[DFT (PBEsol)] 4H-SiC (space group P63mc), Rh on C's site, 4H polytype, quasi-cubic (k) C site, charge +1 (remark: from a small supercell, whose images affect the defect strongly): distance between Rh and its 3 nearest Si neighbours = 2.21 Å, Rh–Si stretching force constant for the 3 nearest Si neighbors = 13.6 eV/Å², interatomic distance r(Rh–Si) to the 4th closest Si atom = 2.25 Å, spring constant along the line from rhodium to the 4th closest silicon atom = 11.0 eV/Å²